Ca4BiTe2Br in I4/mmm, (100) surface, 15.7 Å film by rev-vdW-DF2 => CBM depth below vacuum 2.9 eV
WSe2 (tungsten diselenide), Sc dopant on a W site (ScW) in a sheet, 14.3% Sc-doped by HSEsol => WF 5.5 eV
SnCdAsSb in No. 9 by GGA-PBEsol => volume 31 Å3/atom
ZrHf2S3Se3 in No. 146, Mo dopant on a Zr site (MoZr), substitution level 1/4 by PBEsol+DMFT => long-time d-shell moment in the paramagnet (maximum over sites) 1.760 μB, max. d-shell μ_inst 2.324 μB
Ga7InTeSe7 in No. 1, neutral Se vacancy (VSe) (site 5 of 7), 32-atom supercell, elemental reference states by GAM (remark: doubtful: it includes the strain energy of another functional's geometry) => ΔEf 2.3 eV
Al6Cu5Ni in No. 65 by r2SCAN+rVV10 => mean density of states in a window of roughly ±0.4 eV centred on EF 0.200 states/eV per atom
LaTaO4 in I41/a by MVS => computed energy gap 5.4 eV
VSiGe in No. 153 by RPA@r2SCAN => formation enthalpy -0.3 eV/atom